Compound & Case & Method & Remark & Segregation energy from a substitutional site in bulk Si (negative if bound) [eV] \\
\hline
Au substituting for Si at the Σ13 (510)[001] symmetric tilt grain boundary in diamond-cubic Si & substituting for Si 1.7 Å from the boundary plane, charge 0, one solute atom per 1.51 nm² & r²SCAN & not checked against measurements & -0.70 \\